Computed values

Formula  System  Method  Remark  Result
Rh(acac)(CO)2* → Rh(acac)(CO)* + CO* on Rh(211) with 5.6 Al per nm² preadsorbed  1.78 nm² cell, acac: acetylacetonate  harmonic transition-state theory on rev-vdW-DF2  this method missed its lab check on clean surfaces' barriers; may be too fast, as any rise to the separated fragments isn't counted  common logarithm of the reaction probability per molecule striking the surface from the gas at 300 °C 0.0
reaction Ru(C2H5)Cp(CO)2* → Ru(C2H5)Cp(CO)* + CO* on Ru(10-15) precovered with 4.1 C2H5 per nm²  1.69 nm² cell  harmonic transition-state theory on optB88-vdW//rev-vdW-DF2  the same calculation in rev-vdW-DF2 missed its lab check on clean surfaces' barriers; any barrier to entering the layer is left out; may be too fast, as any rise to the separated fragments isn't counted  log10 of the reactive sticking coefficient at 300 °C, neglecting site blocking by the layer 0.0
the reaction HCOOH* → HCO* + OH* on Mo(321) precovered with 10.8 F per nm²  1.11 nm² cell  harmonic transition-state theory on r²SCAN+rVV10//rev-vdW-DF2  the same calculation in rev-vdW-DF2 missed its lab check on clean surfaces' barriers; any barrier to entering the layer is left out  log10 of the reactive sticking coefficient at 300 °C, neglecting site blocking by the layer -1.3
splitting of surface-bound HCOOH into surface-bound CHOH and O on the iridium (211) surface already carrying 1.6 ethylcyclopentadienyl ligands per square nanometer  1.82 nm² cell  harmonic transition-state theory on optB88-vdW//rev-vdW-DF2  the same calculation in rev-vdW-DF2 missed its lab check on clean surfaces' barriers; any barrier to entering the layer is left out  log10 of the reactive sticking coefficient at 300 °C, neglecting site blocking by the layer -0.4